{"formula": "MgNi₃Ag₂", "sg": "P-3m1", "case": "lattice fixed to that of MgPd₃Ag₂", "xc": "MS0", "electronic DOS in a window of about ±0.2 eV centered on the Fermi energy [states/eV per atom]": 0.993}
{"formula": "sodium ozonide", "sg": "P2₁", "case": "+1% uniaxial deformation along [001], cell otherwise fixed", "xc": "DFT-HSE06", "remark": "doubtful: it relaxed to a cell whose proportions differ from the given one's by over 8%", "electronic DOS in a window of about ±0.2 eV centered on the Fermi energy [states/eV per atom]": 0.523, "energy relative to the unstrained structure [meV per atom]": 0.192, "uniaxial tensile stress (negative in compression) [GPa]": 0.364}
{"formula": "BaCaPbBi", "sg": "Pmmm", "xc": "PBEsol+D3(BJ)", "electronic DOS in a window of about ±0.2 eV centered on the Fermi energy [states/eV per atom]": 0.546, "⟨vF⟩ [10⁵ m/s]": 7.194}
{"formula": "Nb2TiSiC4", "sg": "P3m1", "xc": "LDA+SOC", "electronic DOS in a window of about ±0.2 eV centered on the Fermi energy [states/eV per atom]": 0.492}
{"formula": "Mg₂Sc₂Ni", "sg": "I4/mmm", "xc": "DFT-r2SCAN", "electronic DOS in a window of about ±0.2 eV centered on the Fermi energy [states/eV per atom]": 0.503}
{"formula": "Ta2VC2", "sg": "R-3m", "xc": "MS1", "electronic DOS in a window of about ±0.2 eV centered on the Fermi energy [states/eV per atom]": 0.367}
{"formula": "RhPt₂Zn", "sg": "I-4m2", "xc": "DFT-PBEsol", "electronic DOS in a window of about ±0.2 eV centered on the Fermi energy [states/eV per atom]": 1.232, "⟨vF⟩ [10⁵ m/s]": 2.124, "G_VRH [GPa]": 78.38, "Hill Young's modulus EH [GPa]": 212.2, "elastic modulus C11 [GPa]": 309.6, "elastic modulus C12 [GPa]": 210.4}
{"formula": "BaCuAl₂", "sg": "R-3m", "xc": "r2SCAN-L", "electronic DOS in a window of about ±0.2 eV centered on the Fermi energy [states/eV per atom]": 0.764, "⟨vF⟩ [10⁵ m/s]": 4.196}
{"formula": "In₂Ga₃As₃Bi₂", "sg": "R3m", "xc": "N12", "electronic DOS in a window of about ±0.2 eV centered on the Fermi energy [states/eV per atom]": 0.136}
{"formula": "V", "sg": "Im-3m", "case": "+0.75% uniaxial strain along [111]", "xc": "DFT-r2SCAN", "remark": "doubtful: the average over energy may be far from the value at the Fermi level itself, and can even change the other way", "electronic DOS in a window of about ±0.2 eV centered on the Fermi energy [states/eV per atom]": 1.694}
{"formula": "WPtAg", "sg": "P4/nmm", "case": "ε_biax = +2.4% in the (001) plane", "xc": "DFT-PBEsol", "electronic DOS in a window of about ±0.2 eV centered on the Fermi energy [states/eV per atom]": 0.392, "energy relative to the unstrained structure [meV per atom]": 20.11, "average in-plane stress (tensile positive) [GPa]": 8.025}
{"formula": "RhSn", "sg": "P6₃/mmc", "xc": "DFT-PBEsol", "electronic DOS in a window of about ±0.2 eV centered on the Fermi energy [states/eV per atom]": 0.373, "⟨vF⟩ [10⁵ m/s]": 7.798, "direction-averaged ωp [eV]": 6.120, "ωp (basal plane) [eV]": 6.902, "direction-averaged resistivity scaling figure of merit (ρ0λ) [10⁻¹⁶ Ω m²]": 11.44, "in-plane ρ0 × λ (⊥ c) [10⁻¹⁶ Ω m²]": 9.156}
{"formula": "ScNi2Si2", "sg": "I4/mmm", "xc": "DFT-PBEsol", "electronic DOS in a window of about ±0.2 eV centered on the Fermi energy [states/eV per atom]": 0.723, "direction-averaged ωp [eV]": 5.047, "ωp (basal plane) [eV]": 4.399, "bare c-axis plasma frequency ωp,c [eV]": 6.140, "direction-averaged resistivity scaling figure of merit (ρ0λ) [10⁻¹⁶ Ω m²]": 8.962, "in-plane ρ0 × λ (⊥ c) [10⁻¹⁶ Ω m²]": 11.15}
{"formula": "ZrWS₄", "sg": "P-6m2", "xc": "r2SCAN+SOC", "electronic DOS in a window of about ±0.2 eV centered on the Fermi energy [states/eV per atom]": 0.308}
{"formula": "PtCoO₂", "sg": "R-3m", "case": "+2.4% (0001) biaxial strain, out-of-plane dimension fixed", "xc": "DFT-r2SCAN", "remark": "doubtful: the average over energy may be far from the value at the Fermi level itself, and can even change the other way", "electronic DOS in a window of about ±0.2 eV centered on the Fermi energy [states/eV per atom]": 0.106}
{"formula": "TiNiGe", "sg": "P-6m2", "xc": "AM05", "electronic DOS in a window of about ±0.2 eV centered on the Fermi energy [states/eV per atom]": 0.690, "⟨vF⟩ [10⁵ m/s]": 2.915}